DFT results

formula; symmetry; system; lab value; method; remark; result
InSb3Se3Te3; Cm; -; -; PBE+D3(BJ); -; mean bond length between the In site and its 6 nearest neighbours 2.919 Å
HfNbTi2Si4; Pmmm; at a pressure of 10 GPa; -; DFT-PBEsol; -; cell volume per atom 14.3 Å^3/atom
SnSi2CGe2; P3m1; (0001) biaxial strain, ε = -1%; -; DFT-PBEsol; -; calculated E_gap 0.00 eV
WMoN2; P3m1; -; -; DFT-PBE; -; "lattice parameter along the a axis 2.938 Å; c lattice constant 6.359 Å; density 10.75 g/cc; mean nearest-neighbour distance 1.995 Å"
Ge3Si3N8; Pm; +2.25% biaxial strain in the (001) plane, other dimensions held; -; revPBE; -; harmonic average of the effective mass of holes over crystal directions 1.191 m_0
A15 Zr3Au; -; -; -; revPBE; -; D(E) averaged from about 0.2 eV below to about 0.2 eV above EF 1.040 states/eV per atom
RbAgO; I4/mmm; (001) in-plane biaxial strain of -1.5%, no out-of-plane cell relaxation; -; DFT-r2SCAN; -; "mean nearest-neighbour distance 2.288 Å; d_min(O–first shell) 2.043 Å; largest O–ligand distance in the first coordination shell 2.043 Å"
WMoSi4; C2/m; +2% uniaxial deformation along [100]; -; SCAN; -; calculated E_gap 0.00 eV
niobium ditelluride; P63/mmc; -; -; PBE+D3(BJ); -; lowest optical phonon frequency at Γ (imaginary shown as negative) 31.76 cm-1
ZrSSe; R3m; -; -; rev-vdW-DF2; -; cell volume per atom 24.0 Å^3/atom
FePd3Ni3Al; P-4m2; -; -; PET-OMat-S (machine-learned potential); -; formation energy per atom -0.27 eV per atom
YSc5N6; Pmmm; -; -; DFT-r2SCAN; -; largest Y–ligand distance in the first coordination shell 2.368 Å
YScV2Si4S4; I4mm; (001) biaxial strain, ε = +1.6%; -; DFT-r2SCAN; -; "D(E) averaged from about 0.4 eV below to about 0.4 eV above EF 0.432 states/eV per atom; E_strained − E_unstrained 5.983 meV/atom; mean in-plane normal stress in the tension-positive convention 3.716 GPa"
CoPtSi4; R-3m; -; -; MACE-MPA-0 (machine-learned potential); without LO-TO splitting; top zone-centre optical mode 366 cm-1
SnPb4SSe4; C2/m; -; -; DFT-PBEsol; -; "density 7.847 g/cc; mean nearest-neighbour distance 2.972 Å; lattice parameter along the a axis 14.15 Å; b-axis lattice constant 4.262 Å; c lattice constant 10.45 Å; conventional unit-cell parameter β 119.5 deg"
monoclinic zirconia; P21/c; -; -; DFT-PBEsol; -; lowest optical phonon frequency at Γ (imaginary shown as negative) 106.2 cm-1
B2 CuZr; -; (111) in-plane biaxial strain of +3%, no out-of-plane cell relaxation; -; DFT (LDA); -; lowest optical phonon frequency at Γ (imaginary shown as negative) 132.5 cm-1
TiMoAl2; Pmmm; -; -; DFT-PBE; -; formation energy per atom -0.30 eV per atom
Fe3Co3Ni4; P4mm; -; -; MEAM (force field); -; elastic modulus C44 89.16 GPa
B2 ruthenium aluminide; -; (001) in-plane biaxial strain of +2.4%, no out-of-plane cell relaxation; -; DFT-PBE; -; lowest optical phonon frequency at Γ (imaginary shown as negative) 279.0 cm-1
SiC; P3m1; -; -; PBE+SOC; -; D(E) averaged from about 0.2 eV below to about 0.2 eV above EF 0.320 states/eV per atom
Na4FeNi3O8; C2/m; -; -; PBE+U; -; formation energy per atom -1.46 eV per atom
indium antimonide; -; -; formation enthalpy -0.152 eV/atom (zincblende, 298 K); PET-MAD-S 1.6 (machine-learned potential); -; formation energy per atom -0.24 eV per atom
B2 TmZn; -; -; -; RPBE; -; magnetic moment per atom 0.81 μ_B/atom
Au3In4Sn2; P-3m1; +2.25% uniaxial deformation along [0001]; -; DFT-PBEsol; -; cell volume per atom 23.9 Å^3/atom
lithium selenate; Cmcm; in the Li2SO4 lattice; -; DFT-PBEsol; -; harmonic average of the effective mass of holes over crystal directions 1.908 m_0
Nb3AlC2; P63/mmc; -; -; MACE-MPA-0 (machine-learned potential); -; "elastic modulus C44 127.6 GPa; Poisson's ratio (Voigt–Reuss–Hill average) 0.273; polycrystalline longitudinal sound velocity 7.481 km s⁻¹; transverse elastic wave velocity in the polycrystal 4.183 km s⁻¹; elastic Debye temperature θD 579.9 K"
Cu2CdZrSe4; I-42m; -; -; DFT-r2SCAN; -; cell volume per atom 24.6 Å^3/atom
W; I4/mmm; -; -; PET-OMat-S (machine-learned potential); -; highest Γ-point phonon frequency of the simulation cell 227.0 cm-1
Pb2ZrHfO6; P4mm; -; -; PW91; -; harmonic average of the effective mass of holes over crystal directions 0.575 m_0
TiBiO3; Pm-3m; -; -; DFT-PBEsol; -; "largest atomic spin magnetic moment 0.000 μB; Poisson's ratio (Voigt–Reuss–Hill average) 0.388; polycrystalline longitudinal sound velocity 5.526 km s⁻¹; transverse elastic wave velocity in the polycrystal 2.367 km s⁻¹; elastic Debye temperature θD 347.3 K"
cubic strontium titanate; Pm-3m; -; bulk modulus 173.3 GPa (cubic perovskite); DFT-PBE; -; bulk elastic modulus 169 GPa